TlLaSe2 (Fd-3m) was studied in r2SCAN+rVV10, where its formation energy equals -1.6 eV per atom.
Within DFT-r2SCAN, Zr3Tl (Pm-3m) is found to have a formation energy of -0.2 eV per atom.